Simulation summary

Within r2SCAN+rVV10 with HSE06 band edges, KTaO3 (100)/BaHfN2 (001) is found to have a valence band discontinuity ΔEv (positive if higher in the film) of -3.30 eV and a conduction band discontinuity ΔEc (positive if higher in the film) of -2.01 eV.
Within r2SCAN+rVV10 with HSE06 band edges, CuGaS2 (101)/GaAs (110) is found to have a valence band discontinuity ΔEv (positive if higher in the film) of -0.562 eV and a conduction band discontinuity ΔEc (positive if higher in the film) of 0.316 eV.